{"formula": "ZnV2O6", "sg": "Pbcn", "case": "at 600 K", "xc": "r²SCAN", "frequency below which heat is carried in 100 nm grains (50%) [cm-1]": 81, "frequency below which heat is carried in 100 nm grains (90%) [cm-1]": 418}
{"formula": "CuLaBaSe2S", "sg": "Cmcm, #63", "xc": "r²SCAN + spin-orbit coupling", "undoped Seebeck coefficient (900 K) [μV/K]": -492}